Relaxed structures from a DFT study of these cases:
- HfCl4 adsorbed on a full inhibitor layer of methanethiol (bound by MeSH + OH* → CH3S* + H2O; 3.3 per nm²) on amorphous HfO2 with 6.7 OH per nm²
- the reaction O-H* + HfCl4 → O-HfCl3* + HCl at a full inhibitor layer of methanethiol (bound by MeSH + OH* → CH3S* + H2O; 3.3 per nm²) on amorphous HfO2 with 6.7 OH per nm²
- the reaction HfCl4 → HfCl3* + Cl* at a full inhibitor layer of methanethiol (bound by MeSH + OH* → CH3S* + H2O; 3.3 per nm²) on amorphous HfO2 with 6.7 OH per nm²
- the reaction [CH3S]* + HfCl4 → Cl* + [CH3S]HfCl3 at a full inhibitor layer of methanethiol (bound by MeSH + OH* → CH3S* + H2O; 3.3 per nm²) on amorphous HfO2 with 6.7 OH per nm²
- HfCl4 adsorbed on a full inhibitor layer of methanethiol (bound by MeSH + OH* → CH3S* + H2O; 3.3 per nm²), less one molecule per cell, on amorphous HfO2 with 6.7 OH per nm²
- the reaction HfCl4 → HfCl3* + Cl* at a full inhibitor layer of methanethiol (bound by MeSH + OH* → CH3S* + H2O; 3.3 per nm²), less one molecule per cell, on amorphous HfO2 with 6.7 OH per nm²
- the reaction [CH3S]* + HfCl4 → Cl* + [CH3S]HfCl3 at a full inhibitor layer of methanethiol (bound by MeSH + OH* → CH3S* + H2O; 3.3 per nm²), less one molecule per cell, on amorphous HfO2 with 6.7 OH per nm²
- the reaction O-H* + HfCl4 → O-HfCl3* + HCl at a full inhibitor layer of methanethiol (bound by MeSH + OH* → CH3S* + H2O; 3.3 per nm²), less one molecule per cell, on amorphous HfO2 with 6.7 OH per nm²

They can include metastable forms and reference structures, such as a clean host or a free molecule. Learned potentials proposed many of the starting structures, and made any amorphous part.

A slab (C2ClH17Hf28O60S2), relaxed in r2SCAN+rVV10 with the first 49 atoms held:
110
Lattice="11.0452 0 0 -0.3012 10.8186 0 0 0 30" pbc="T T F"
H 3.936 6.808 6
O 4.147 7.473 6.655
H 0.503 1.544 7.021
H 2.618 3.776 7.005
O 1.034 0.885 7.479
O 1.971 3.436 7.627
H 6.892 8.544 7.691
O 1.544 9.102 7.87
O 9.528 8.735 8.066
Hf 3.057 7.979 8.209
H 4.377 10.627 8.22
O 2.018 6.307 8.3
O 4.565 9.685 8.312
O 6.901 8.257 8.61
Hf -0.088 9.996 8.559
O 10.165 4.413 8.75
Hf 2.333 1.742 8.914
O 4.261 1.958 8.916
Hf 1.026 4.792 8.981
H 6.879 6.044 8.958
O 9.872 0.572 9.287
O 6.962 5.309 9.578
O 7.571 2.533 9.751
Hf 8.725 8.243 9.782
O 1.72 0.124 9.932
Hf 5.617 9.168 10.042
O 1.548 3.061 10.13
Hf 8.717 4.309 10.109
O 3.958 7.954 10.117
Hf 5.618 2.347 10.356
O 9.403 6.454 10.389
O 10.53 9.066 10.431
O 5.564 0.263 10.567
Hf 8.797 1.012 10.78
O 7.66 9.826 10.836
O 0.983 5.385 10.872
O 5.046 4.194 10.951
O 6.887 7.56 10.973
O 9.74 2.813 11.216
Hf 6.206 5.764 11.69
O 1.466 8.172 11.661
Hf 0.733 10.249 11.7
Hf -0.152 6.857 11.828
Hf 0.517 3.438 11.92
O 7.726 4.499 11.956
O 4.279 2.079 12.061
O 6.846 1.814 12.203
Hf 3.387 7.977 12.179
O 5.192 9.052 12.168
O 9.978 0.188 12.252
O 1.012 1.502 12.361
O 4.187 6.155 12.367
O 10.28 5.037 12.609
O 2.805 10.187 12.591
Hf 5.125 0.312 12.684
Hf 7.383 8.711 12.735
Hf 4.034 3.963 12.809
O 9.402 8.125 12.801
O 2.046 4.134 13.177
O 6.857 6.852 13.382
O 6.665 10.446 13.526
Hf 7.396 3.178 13.587
O 5.785 4.387 13.619
O 0.431 9.899 13.717
O 0.381 6.854 13.919
Hf 10.779 1.072 13.991
O -0.026 3.149 14.244
O 8.846 1.788 14.277
O 3.03 8.072 14.263
O 3.791 2.776 14.544
Hf 10.266 5.131 14.594
O 4.421 0.159 14.65
O 8.277 4.724 14.823
Hf 10.13 8.601 14.752
Hf 2.224 10.088 14.754
O 7.88 8.701 14.918
O 6.477 1.909 15.028
H 4.783 7.456 15.011
Hf 7.879 0.238 15.145
O 1.557 1.181 15.077
Hf 1.928 3.336 15.124
Hf 7.463 6.64 15.269
O 9.576 10.527 15.343
O 3.304 5.233 15.392
Hf 1.888 6.817 15.416
O 9.484 6.827 15.623
O 5.392 7.091 15.678
O 0.811 5.02 15.846
O 0.916 8.6 15.84
Hf 4.661 1.726 15.993
H 6.373 3.634 16.544
O 5.431 3.615 16.747
O 2.963 2.844 16.933
Hf 4.6 5.559 16.866
O 6.768 5.907 17.125
O 3.003 7.01 17.163
S 3.064 10.498 17.238
S 6.73 0.413 17.401
H 1.219 0.759 17.513
H 5.753 8.899 17.469
H 3.025 7.782 17.74
H 2.596 2.615 17.789
H 7.248 5.404 17.788
C 1.835 0.105 18.129
C 6.236 9.583 18.164
H 0.985 10.003 18.321
H 7.221 9.209 18.441
H 2.084 0.581 19.078
H 5.622 9.687 19.056
Cl 4.38 5.308 19.258

A slab (C3Cl4H20Hf29O60S3), relaxed in r2SCAN+rVV10 with the first 49 atoms held:
119
Lattice="11.0452 0 0 -0.3012 10.8186 0 0 0 30" pbc="T T F"
H 3.936 6.808 6
O 4.147 7.473 6.655
H 0.503 1.544 7.021
H 2.618 3.776 7.005
O 1.034 0.885 7.479
O 1.971 3.436 7.627
H 6.892 8.544 7.691
O 1.544 9.102 7.87
O 9.528 8.735 8.066
Hf 3.057 7.979 8.209
H 4.377 10.627 8.22
O 2.018 6.307 8.3
O 4.565 9.685 8.312
O 6.901 8.257 8.61
Hf -0.088 9.996 8.559
O 10.165 4.413 8.75
Hf 2.333 1.742 8.914
O 4.261 1.958 8.916
Hf 1.026 4.792 8.981
H 6.879 6.044 8.958
O 9.872 0.572 9.287
O 6.962 5.309 9.578
O 7.571 2.533 9.751
Hf 8.725 8.243 9.782
O 1.72 0.124 9.932
Hf 5.617 9.168 10.042
O 1.548 3.061 10.13
Hf 8.717 4.309 10.109
O 3.958 7.954 10.117
Hf 5.618 2.347 10.356
O 9.403 6.454 10.389
O 10.53 9.066 10.431
O 5.564 0.263 10.567
Hf 8.797 1.012 10.78
O 7.66 9.826 10.836
O 0.983 5.385 10.872
O 5.046 4.194 10.951
O 6.887 7.56 10.973
O 9.74 2.813 11.216
Hf 6.206 5.764 11.69
O 1.466 8.172 11.661
Hf 0.733 10.249 11.7
Hf -0.152 6.857 11.828
Hf 0.517 3.438 11.92
O 7.726 4.499 11.956
O 4.279 2.079 12.061
O 6.846 1.814 12.203
Hf 3.387 7.977 12.179
O 5.192 9.052 12.168
O 10.003 0.179 12.228
O 1.028 1.499 12.351
O 4.181 6.15 12.362
O 10.283 5.044 12.599
O 2.822 10.196 12.599
Hf 5.137 0.307 12.682
Hf 4.047 3.956 12.786
O 9.39 8.131 12.808
Hf 7.363 8.691 12.769
O 2.066 4.11 13.15
O 6.79 6.861 13.449
Hf 7.409 3.189 13.579
O 5.785 4.386 13.587
O 6.668 10.44 13.562
O 0.442 9.917 13.719
O 0.416 6.85 13.903
Hf 10.769 1.073 13.964
O 8.838 1.775 14.197
O -0.036 3.143 14.162
O 2.982 8.093 14.265
O 3.853 2.823 14.597
Hf 10.279 5.126 14.584
O 4.435 0.189 14.667
O 8.276 4.76 14.746
Hf 10.134 8.626 14.748
Hf 2.236 10.097 14.753
Hf 1.899 3.32 15.039
O 7.875 8.679 14.96
O 1.556 1.224 15.068
O 6.501 1.941 15.055
Hf 7.892 0.263 15.17
H 5.143 6.029 15.154
Hf 7.533 6.608 15.33
O 9.573 10.542 15.328
O 3.241 5.231 15.356
Hf 1.851 6.871 15.429
O 9.55 6.832 15.534
O 0.829 4.972 15.8
O 0.923 8.65 15.837
Hf 4.746 1.73 15.994
O 5.601 6.123 16.013
O 2.998 3.047 16.944
H 5.418 8.788 16.921
Hf 4.029 5.048 17.134
Cl 8.957 2.849 17.245
O 5.533 3.534 17.2
O 3.006 6.931 17.207
S 2.987 10.628 17.256
S 6.649 0.184 17.382
O 7.919 5.886 17.398
H 1.144 0.938 17.467
H 2.58 2.69 17.739
H 8.854 6.113 17.691
C 5.957 9.255 17.745
H 2.92 7.606 17.887
H 6.889 8.728 17.946
C 1.732 0.263 18.089
Hf 7.149 4.168 18.118
H 0.858 10.168 18.243
Cl 10.701 6.516 18.447
H 5.333 9.227 18.635
H 1.049 5.302 18.654
H 1.954 0.715 19.056
Cl 5.438 5.914 19.085
S 2.226 4.634 19.175
H 2.633 6.797 20.174
Cl 7.401 3.42 20.315
C 2.434 5.794 20.547
H 1.51 5.794 21.12
H 3.268 5.453 21.155

A slab (C3Cl3H19Hf29O60S3), relaxed in r2SCAN+rVV10 with the first 49 atoms held:
117
Lattice="11.0452 0 0 -0.3012 10.8186 0 0 0 30" pbc="T T F"
H 3.936 6.808 6
O 4.147 7.473 6.655
H 0.503 1.544 7.021
H 2.618 3.776 7.005
O 1.034 0.885 7.479
O 1.971 3.436 7.627
H 6.892 8.544 7.691
O 1.544 9.102 7.87
O 9.528 8.735 8.066
Hf 3.057 7.979 8.209
H 4.377 10.627 8.22
O 2.018 6.307 8.3
O 4.565 9.685 8.312
O 6.901 8.257 8.61
Hf -0.088 9.996 8.559
O 10.165 4.413 8.75
Hf 2.333 1.742 8.914
O 4.261 1.958 8.916
Hf 1.026 4.792 8.981
H 6.879 6.044 8.958
O 9.872 0.572 9.287
O 6.962 5.309 9.578
O 7.571 2.533 9.751
Hf 8.725 8.243 9.782
O 1.72 0.124 9.932
Hf 5.617 9.168 10.042
O 1.548 3.061 10.13
Hf 8.717 4.309 10.109
O 3.958 7.954 10.117
Hf 5.618 2.347 10.356
O 9.403 6.454 10.389
O 10.53 9.066 10.431
O 5.564 0.263 10.567
Hf 8.797 1.012 10.78
O 7.66 9.826 10.836
O 0.983 5.385 10.872
O 5.046 4.194 10.951
O 6.887 7.56 10.973
O 9.74 2.813 11.216
Hf 6.206 5.764 11.69
O 1.466 8.172 11.661
Hf 0.733 10.249 11.7
Hf -0.152 6.857 11.828
Hf 0.517 3.438 11.92
O 7.726 4.499 11.956
O 4.279 2.079 12.061
O 6.846 1.814 12.203
Hf 3.387 7.977 12.179
O 5.192 9.052 12.168
O 10.001 0.18 12.234
O 1.025 1.5 12.356
O 4.174 6.149 12.365
O 10.284 5.041 12.592
O 2.818 10.201 12.598
Hf 5.129 0.308 12.682
Hf 4.041 3.955 12.79
O 9.384 8.115 12.815
Hf 7.361 8.695 12.765
O 2.059 4.12 13.162
O 6.774 6.867 13.44
Hf 7.403 3.19 13.58
O 5.782 4.387 13.587
O 6.664 10.441 13.564
O 0.44 9.907 13.724
O 0.397 6.857 13.906
Hf 10.774 1.074 13.973
O 8.842 1.783 14.21
O -0.033 3.152 14.184
O 2.987 8.098 14.254
O 3.843 2.813 14.584
Hf 10.277 5.133 14.577
O 4.43 0.185 14.668
O 8.275 4.779 14.73
Hf 10.133 8.606 14.752
Hf 2.231 10.1 14.758
O 7.876 8.664 14.953
O 1.557 1.216 15.072
O 6.499 1.948 15.057
Hf 1.904 3.339 15.067
Hf 7.889 0.272 15.164
H 5.1 6.061 15.208
Hf 7.499 6.607 15.312
O 9.568 10.533 15.325
O 3.222 5.194 15.4
Hf 1.891 6.852 15.412
O 9.551 6.826 15.62
O 0.802 5.007 15.819
O 0.913 8.616 15.855
Hf 4.732 1.732 15.998
O 5.605 6.169 16.037
O 3.021 2.977 16.928
H 5.464 8.805 16.965
O 5.528 3.529 17.208
Hf 3.994 5.04 17.229
O 3.029 6.987 17.18
Cl 8.994 2.951 17.276
S 3.006 10.594 17.253
S 6.667 0.216 17.387
O 7.913 5.878 17.403
H 8.875 5.978 17.427
H 1.158 0.883 17.469
H 2.599 2.682 17.749
H 3.126 7.782 17.715
C 6 9.289 17.78
H 6.939 8.772 17.977
C 1.777 0.259 18.114
Hf 7.101 4.154 18.159
H 0.923 10.171 18.352
H 5.386 9.263 18.677
H 2.026 0.781 19.038
S 2.403 4.557 19.094
Cl 5.526 5.963 19.087
H 2.267 6.866 19.798
Cl 7.33 3.318 20.326
C 2.372 5.906 20.304
H 3.284 5.906 20.898
H 1.514 5.756 20.957

A slab (C3Cl4H20Hf29O60S3), relaxed in r2SCAN+rVV10 with the first 49 atoms held:
119
Lattice="11.0452 0 0 -0.3012 10.8186 0 0 0 30" pbc="T T F"
H 3.936 6.808 6
O 4.147 7.473 6.655
H 0.503 1.544 7.021
H 2.618 3.776 7.005
O 1.034 0.885 7.479
O 1.971 3.436 7.627
H 6.892 8.544 7.691
O 1.544 9.102 7.87
O 9.528 8.735 8.066
Hf 3.057 7.979 8.209
H 4.377 10.627 8.22
O 2.018 6.307 8.3
O 4.565 9.685 8.312
O 6.901 8.257 8.61
Hf -0.088 9.996 8.559
O 10.165 4.413 8.75
Hf 2.333 1.742 8.914
O 4.261 1.958 8.916
Hf 1.026 4.792 8.981
H 6.879 6.044 8.958
O 9.872 0.572 9.287
O 6.962 5.309 9.578
O 7.571 2.533 9.751
Hf 8.725 8.243 9.782
O 1.72 0.124 9.932
Hf 5.617 9.168 10.042
O 1.548 3.061 10.13
Hf 8.717 4.309 10.109
O 3.958 7.954 10.117
Hf 5.618 2.347 10.356
O 9.403 6.454 10.389
O 10.53 9.066 10.431
O 5.564 0.263 10.567
Hf 8.797 1.012 10.78
O 7.66 9.826 10.836
O 0.983 5.385 10.872
O 5.046 4.194 10.951
O 6.887 7.56 10.973
O 9.74 2.813 11.216
Hf 6.206 5.764 11.69
O 1.466 8.172 11.661
Hf 0.733 10.249 11.7
Hf -0.152 6.857 11.828
Hf 0.517 3.438 11.92
O 7.726 4.499 11.956
O 4.279 2.079 12.061
O 6.846 1.814 12.203
Hf 3.387 7.977 12.179
O 5.192 9.052 12.168
O 9.97 0.179 12.248
O 1.007 1.494 12.343
O 4.189 6.146 12.359
O 10.307 5.047 12.649
O 2.809 10.194 12.576
Hf 5.142 0.305 12.662
Hf 7.385 8.721 12.735
Hf 4.037 3.961 12.813
O 9.401 8.116 12.794
O 2.072 4.112 13.161
O 6.812 6.876 13.39
O 6.671 10.456 13.529
Hf 7.419 3.188 13.574
O 5.783 4.366 13.644
O 0.427 9.892 13.697
Hf 10.776 1.065 13.97
O 0.393 6.865 13.957
O 8.85 1.769 14.236
O -0.008 3.141 14.218
O 3.029 8.097 14.257
O 4.46 0.142 14.627
O 3.827 2.791 14.687
O 8.272 4.779 14.67
Hf 10.266 5.103 14.653
Hf 10.133 8.593 14.743
Hf 2.231 10.111 14.727
O 7.909 8.729 14.898
O 1.588 1.156 15.02
Hf 7.939 0.206 15.147
O 6.532 1.924 15.066
Hf 1.914 3.237 15.127
Hf 7.468 6.611 15.244
H 4.942 7.778 15.296
O 9.614 10.531 15.343
O 3.344 5.295 15.379
Hf 1.883 6.925 15.46
O 9.468 6.826 15.612
O 0.941 8.684 15.825
O 0.879 5.083 15.893
O 5.525 7.243 15.856
Hf 4.816 1.653 15.976
Hf 4.553 5.606 16.814
O 6.699 5.488 16.887
O 1.979 3.074 17.115
O 4.921 3.466 17.131
Cl 9.662 3.646 17.119
H 7.146 4.655 17.085
O 3.214 7.246 17.084
S 3.118 10.52 17.204
S 6.832 0.456 17.409
H 3.363 8.171 17.357
H 1.275 0.717 17.63
H 5.966 8.94 17.729
Hf 0.842 4.331 18.024
H 5.125 3.245 18.056
C 1.932 0.06 18.194
Cl 0.327 6.697 18.377
C 6.331 9.741 18.368
H 1.137 9.929 18.394
H 7.295 9.476 18.8
S 3.282 5.01 19.035
H 2.233 0.544 19.12
H 5.612 9.937 19.161
H 2.791 7.296 19.593
H 3.993 3.275 19.904
Cl 4.69 2.15 20.103
Cl 0.365 3.32 20.105
C 3.117 6.426 20.156
H 4.072 6.606 20.643
H 2.362 6.174 20.898

A slab (C3Cl3H19Hf29O60S3), relaxed in r2SCAN+rVV10 with the first 49 atoms held:
117
Lattice="11.0452 0 0 -0.3012 10.8186 0 0 0 30" pbc="T T F"
H 3.936 6.808 6
O 4.147 7.473 6.655
H 0.503 1.544 7.021
H 2.618 3.776 7.005
O 1.034 0.885 7.479
O 1.971 3.436 7.627
H 6.892 8.544 7.691
O 1.544 9.102 7.87
O 9.528 8.735 8.066
Hf 3.057 7.979 8.209
H 4.377 10.627 8.22
O 2.018 6.307 8.3
O 4.565 9.685 8.312
O 6.901 8.257 8.61
Hf -0.088 9.996 8.559
O 10.165 4.413 8.75
Hf 2.333 1.742 8.914
O 4.261 1.958 8.916
Hf 1.026 4.792 8.981
H 6.879 6.044 8.958
O 9.872 0.572 9.287
O 6.962 5.309 9.578
O 7.571 2.533 9.751
Hf 8.725 8.243 9.782
O 1.72 0.124 9.932
Hf 5.617 9.168 10.042
O 1.548 3.061 10.13
Hf 8.717 4.309 10.109
O 3.958 7.954 10.117
Hf 5.618 2.347 10.356
O 9.403 6.454 10.389
O 10.53 9.066 10.431
O 5.564 0.263 10.567
Hf 8.797 1.012 10.78
O 7.66 9.826 10.836
O 0.983 5.385 10.872
O 5.046 4.194 10.951
O 6.887 7.56 10.973
O 9.74 2.813 11.216
Hf 6.206 5.764 11.69
O 1.466 8.172 11.661
Hf 0.733 10.249 11.7
Hf -0.152 6.857 11.828
Hf 0.517 3.438 11.92
O 7.726 4.499 11.956
O 4.279 2.079 12.061
O 6.846 1.814 12.203
Hf 3.387 7.977 12.179
O 5.192 9.052 12.168
O 9.97 0.179 12.248
O 1.006 1.493 12.341
O 4.19 6.147 12.36
O 2.809 10.195 12.577
Hf 5.142 0.304 12.661
O 10.309 5.048 12.653
Hf 7.386 8.721 12.736
Hf 4.038 3.962 12.811
O 9.402 8.117 12.794
O 2.073 4.111 13.156
O 6.816 6.875 13.387
O 6.671 10.458 13.532
Hf 7.421 3.189 13.573
O 5.785 4.365 13.643
O 0.427 9.893 13.697
Hf 10.777 1.065 13.97
O 0.392 6.867 13.96
O 8.85 1.769 14.236
O -0.006 3.14 14.217
O 3.029 8.096 14.255
O 4.462 0.136 14.63
O 3.831 2.791 14.68
O 8.272 4.779 14.669
Hf 10.266 5.101 14.66
Hf 10.131 8.592 14.742
Hf 2.229 10.11 14.727
O 7.909 8.727 14.898
O 1.591 1.155 15.016
Hf 7.938 0.209 15.15
O 6.536 1.929 15.074
Hf 1.916 3.24 15.125
Hf 7.466 6.608 15.243
H 4.931 7.756 15.266
O 9.612 10.531 15.344
O 3.339 5.292 15.373
Hf 1.882 6.925 15.461
O 9.468 6.826 15.613
O 5.518 7.235 15.837
O 0.943 8.688 15.824
O 0.885 5.081 15.893
Hf 4.815 1.652 15.966
Hf 4.546 5.604 16.813
O 6.694 5.491 16.887
O 1.99 3.063 17.11
O 4.903 3.448 17.148
Cl 9.682 3.668 17.115
H 7.156 4.674 17.116
O 3.218 7.253 17.073
S 3.1 10.539 17.22
S 6.817 0.424 17.418
H 3.364 8.174 17.357
H 1.233 0.714 17.581
H 5.937 8.896 17.627
Hf 0.885 4.337 18.037
H 4.893 3.304 18.104
C 1.883 0.071 18.167
C 6.313 9.662 18.302
Cl 0.335 6.701 18.369
H 1.097 9.934 18.363
H 7.279 9.369 18.71
S 3.323 4.985 19.033
H 2.145 0.567 19.099
H 5.604 9.819 19.111
H 2.74 7.272 19.543
Cl 0.339 3.316 20.095
C 3.177 6.447 20.099
H 4.163 6.707 20.479
H 2.525 6.187 20.931
